Simulation summary

SrAg2ZrF8 (Pmmm) was studied in DFT-HSE06, where its computed least direct gap equals 4.53 eV and its computed band gap with spin-orbit coupling equals 4.41 eV.
Within DFT-r2SCAN, BaPdRhO₆ (barium palladium rhodium oxide) (P312, trigonal) is found to have a distance to the next valence band of its spin of 0.09 eV.
Within DFT-r2SCAN, intermetallic MnCoNi₂ (P4/mmm, tetragonal) is found to have a bulk modulus of 174 GPa.
Zr6AgBi (Fmmm) was studied in DFT-r2SCAN, where its colour CIELAB (L*) equals 77, its colour CIELAB (a*) equals 2, its colour CIELAB (b*) equals -1 and its colour CIELAB (C*) equals 3.
intermetallic Ba₃Pd₂In (P2₁/c, monoclinic) was studied in DFT-r2SCAN, where its mean Bader charge (Ba) equals 1.09 e, its mean Bader charge (Pd) equals -1.42 e and its mean Bader charge (In) equals -0.44 e.
KLiIn2I8 (P-3) was studied in r²SCAN+rVV10, where its volume equals 40.7 Å³ per atom.
Y₄AuN₃ (yttrium gold nitride) (P6₃/mmc, hexagonal) was studied in DFT-r2SCAN, where its nearest neighbours (Y–N) equals 2.40 Å and its nearest neighbours (Y–Au) equals 3.02 Å.
Within DFT-r2SCAN, intermetallic Ca₃Mg₄Au₄ (Immm, orthorhombic) is found to have an interband ε2 (0.5 eV) of 101, an interband ε2 (0.75 eV) of 76, an interband ε2 (1 eV) of 47, an interband ε2 (1.25 eV) of 31, an interband ε2 (1.5 eV) of 22 and an interband ε2 (2 eV) of 9.7.
Within r²SCAN+rVV10, Ba₂SiAsP (Pmmn, orthorhombic) is found to have an absorption of a small sphere in water (400 to 700 nm) of 17 μm²/μm³ and an absorption of a small sphere in water (700 to 1350 nm) of 4.8 μm²/μm³.
Ta2NiTe6 (C2/m) was studied in r²SCAN+rVV10, where its states at the Fermi level per eV per atom of its element (Ni 3d) equals 0.26, its states at the Fermi level per eV per atom of its element (Ta 5d) equals 0.56, its states at the Fermi level per eV per atom of its element (Te 5s) equals 0.006 and its states at the Fermi level per eV per atom of its element (Te 5p) equals 0.16.
Ag5(AsO4)F2 (Amm2) was studied in DFT-r2SCAN, where its energy above hull equals 24 meV/atom, its cohesive energy equals 3.40 eV/atom and its density equals 6.85 g/cm³.
YBiO₂Se (P2₁/m, monoclinic) was studied in DFT-r2SCAN, where its electron density of states mass equals 1.7 m_e, its effective density of conduction states at 300 K equals 5.7e+19 per cm³, its distance to the next conduction band equals 0.46 eV, its hole mass equals 0.81 m_e, its hole density of states mass equals 1.2 m_e and its effective density of valence states at 300 K equals 3.3e+19 per cm³.
Within DFT-r2SCAN, SrGeTeO6 (P312) is found to have an energy above hull of 0.0 meV/atom, a cohesive energy of 4.75 eV/atom, a density of 5.24 g/cm³ and a formation energy with spin-orbit coupling of -1.964 eV/atom.
C₂₆H₃₂Cl₂N₄NiO₂ (P1̄, triclinic) was studied in r²SCAN+rVV10 shifted to the HSE06 gap, where its refractive index at 589 nm (at 27° from b) equals 1.74, its refractive index at 589 nm (at 15° from c) equals 1.80 and its refractive index at 589 nm (at 43° from a) equals 1.89.
Within r²SCAN shifted to the HSE06 gap, CaInF₅ (calcium indium fluoride) (C2/c, monoclinic) is found to have a refractive index at 589 nm (along c) of 1.41, a refractive index at 589 nm (along b) of 1.42 and a refractive index at 589 nm (perpendicular to the bc plane) of 1.43.
intermetallic Pd₅Pt (C2/m, monoclinic) was studied in DFT-r2SCAN, where its energy of formation equals -0.02 eV per atom.